First-principles data

Formula, Space group, Case, Method, Theoretical bandgap energy [eV]
CrFeTe2, No. 164, -, GGA-PBEsol, 0.00
Zr2PtNiSi4, No. 6, -2% equibiaxial strain in (001), GGA-PBE, 0.00